{"compound": "TaMoRhPt", "space_group": "Pmmm", "method": "PBEsol", "bulk modulus [GPa]": 285}
{"compound": "Ni5Ge (nickel germanide)", "space_group": "No. 65", "method": "PBEsol", "bulk modulus [GPa]": 222}
{"compound": "Ba-Mg-Au compound BaMg2Au", "space_group": "No. 63", "method": "MACE-MPA-0 (machine-learned potential)", "bulk modulus [GPa]": 30}
{"compound": "KNiF2Cl2", "space_group": "P4/mmm", "method": "PET-OMat-S (machine-learned potential)", "bulk modulus [GPa]": 41}
{"compound": "loellingite FeAs2", "system": "at p = 4 GPa", "method": "r2SCAN", "bulk modulus [GPa]": 170}
{"compound": "TiFe4S4 (titanium iron sulfide)", "space_group": "No. 87", "method": "PET-OMat-S (machine-learned potential)", "bulk modulus [GPa]": 77}
{"compound": "V3SnO8 (vanadium tin oxide)", "space_group": "No. 71", "method": "PBEsol", "bulk modulus [GPa]": 231}
{"compound": "SrCuGaN (strontium copper gallium nitride)", "space_group": "No. 129", "method": "PBEsol", "bulk modulus [GPa]": 85}
{"compound": "AuCd2GaTe4 (gold cadmium gallium telluride)", "space_group": "No. 121", "method": "PBEsol", "bulk modulus [GPa]": 47}
{"compound": "Y2CuAgC (yttrium copper silver carbide)", "space_group": "No. 123", "method": "PBEsol", "bulk modulus [GPa]": 102}
{"compound": "ordered CaAs0.5P3.5", "space_group": "No. 1", "method": "PBEsol", "bulk modulus [GPa]": 49}
{"compound": "In3GaSe3S", "space_group": "Cm", "method": "HSE06+D3(BJ)", "bulk modulus [GPa]": 34}
{"compound": "SnCGeSi5", "space_group": "No. 25", "method": "PET-OMat-S (machine-learned potential)", "bulk modulus [GPa]": 81}
{"compound": "Li2ZnSi (lithium zinc silicide)", "space_group": "No. 216", "method": "PBEsol", "bulk modulus [GPa]": 62}
{"compound": "Cs4Si2AsP3", "space_group": "Cm", "method": "PBEsol", "bulk modulus [GPa]": 19}
{"compound": "NaLiZnGeSe4", "space_group": "Pc", "method": "PET-MAD-S 1.6 (machine-learned potential)", "bulk modulus [GPa]": 34}
{"compound": "Sc3Pt2", "space_group": "P-3m1", "method": "PBEsol", "bulk modulus [GPa]": 118}
{"compound": "SrCdAsI", "space_group": "No. 166", "method": "rVV10", "bulk modulus [GPa]": 26}
{"compound": "Ca2HfZrO6 (calcium hafnium zirconium oxide)", "space_group": "No. 12", "method": "PBEsol", "bulk modulus [GPa]": 147}
{"compound": "Pt-Ni-Al compound PtNi4Al5", "space_group": "No. 123", "method": "PBEsol", "bulk modulus [GPa]": 178}
{"compound": "BaLu2Se3 (barium lutetium selenide)", "space_group": "No. 164", "method": "r2SCAN", "bulk modulus [GPa]": 67}
{"compound": "AgInCl4 (silver indium chloride)", "space_group": "No. 82", "method": "HSE06", "remark": "doubtful: it relaxed to a cell whose proportions differ from the given one's by over 8%", "bulk modulus [GPa]": 2}
{"compound": "In3Ga3N2P2As2", "space_group": "No. 1", "method": "PBEsol", "bulk modulus [GPa]": 83}
{"compound": "TiTeHI", "space_group": "No. 160", "method": "LDA", "bulk modulus [GPa]": 42}